Computed values

1. Hf2TaSSe5, neutral Hf vacancy (VHf) (next to 2 S and 4 Se) in a sheet, 27 atoms per supercell: HSE06 (remark: doubtful) E_vac − EF 6.1 eV
2. ZrTiSe2Te2, As dopant on a Te site (AsTe) (site 4 of 4) in a sheet, 1 of 12 replaced: PBEsol E_vac − EF 5.1 eV
3. PtAg3, (010)-oriented film, roughly 8 Å in thickness, a {110} face of the cubic parent, outermost silver substituted with copper: r2SCAN E_vac − EF 4.7 eV
4. monoclinic Pd3AgTe (P21/m, monoclinic), (010) surface plane, 9.4 Å thick: r2SCAN E_vac − EF 4.6 eV
5. orthorhombic Ta2Ni5 (Ibam, orthorhombic), (010) surface plane, 10.9 Å thick: r2SCAN E_vac − EF 4.7 eV
6. tetragonal Zr4FeCu3 (P4/mmm, tetragonal), (110) surface plane, 9.0 Å thick: r2SCAN (remark: doubtful) E_vac − EF 3.8 eV
7. tetragonal FePt5Zn4 (P4/mmm, tetragonal), (110) surface plane, 7.9 Å thick: HSE06 E_vac − EF 4.7 eV
8. rhombohedral BaCa6 (R-3, rhombohedral), (11-20) surface plane, 8.2 Å thick: PBEsol E_vac − EF 2.7 eV
9. Ru5RhPt2 (P3m1), (11-20) surface, 5.4 Å film: PBEsol E_vac − EF 4.8 eV
10. orthorhombic Ta2Ti3C5 (Immm, orthorhombic), (010) surface plane, 8.7 Å thick: PBEsol E_vac − EF 4.0 eV
11. TaRu2In (P4/mmm), (110) surface, 9.0 Å film: PBEsol E_vac − EF 4.7 eV
12. monoclinic Au8Ga2Sb (C2/m, monoclinic), (110) surface plane, 7.5 Å thick: HSE06 (remark: doubtful: the cells may differ in a second way, such as a distortion that only some of them made, so their differences needn't come from the stated change) E_vac − EF 4.7 eV
13. SrIr2Si2, (100)-oriented film, thickness ≈ 8 Å, indices referred to the ordered cell, Co substituted for the outermost Ir: HSE06 E_vac − EF 3.6 eV
14. Co2Cu3Al2 (R3m), (11-20) surface, 6.5 Å film: PBEsol E_vac − EF 4.4 eV
15. hexagonal ZrIrAs (P-6m2, hexagonal), (11-20) surface plane, 10.8 Å thick: r2SCAN E_vac − EF 4.1 eV
16. LaRuIn4, (001)-oriented film, thickness ≈ 15 Å, indices referred to the ordered cell, Sn substituted for the outermost In: HSE06 E_vac − EF 3.3 eV